crystal & symmetry & system & method & remark & result \\
\hline
Ti$_{5}$Si$_{3}$ & P6$_{3}$/mcm & native Si interstitial & DFT-PBEsol & not checked against measurements & effective formation energy at 300 °C and exact stoichiometry 1.45 eV \\
bare W(110) slab & - & reaction Mo(CO)6 → Mo(CO)5* + CO* at a full inhibitor layer of pyrrole (bound by pyrrole → C4H4N* + ½ H2; 4.7 per nm²), less one molecule per cell,, 1.48 nm² cell & r2SCAN+rVV10 & not checked against measurements; from a constrained structure, not a true saddle & TS energy relative to separated reactants -0.61 eV; activation energy from the adsorbed state 0.32 eV; E$_{TS}$(inhibited) − E$_{TS}$(uninhibited), each at its best site 4.99 eV \\
(50-51) twin in MoP (WC prototype) & - & - & DFT (r2SCAN) & a lower structure may exist; may depend on the cell's size & d$_{min}$(Mo-Mo) 2.85 Å; shortest Mo-P distance 2.31 Å; d$_{min}$(P-P) 2.58 Å \\
In-Ga-O in the amorphous phase (In:Ga at. ratio 1:5) & - & O atom (bonded to 1 In and 2 Ga; to 2 In and 2 Ga without the defect; 3.48 Å from the defect) at an O vacancy holding two H (charge +2; as one H on metal and a hydroxyl; the missing O was bonded to 1 In and 3 Ga; nearest metals Ga at 1.9 Å, Ga at 2.2 Å, Ga at 2.3 Å, In at 2.5 Å and Ga at 3.6 Å) & DFT (r2SCAN) & such values missed their lab check; a learned potential made the glass & ¹⁷O NMR quadrupolar coupling parameter C_Q 5.19 MHz; electric field gradient asymmetry parameter 0.47 \\